crystal, case, theory, remark, enthalpy relative to the P31c phase [meV/atom]
willemite-II trisilicon tetranitride, at 1.5 GPa, PW91, doubtful: it includes the strain energy of another functional's geometry, 79.00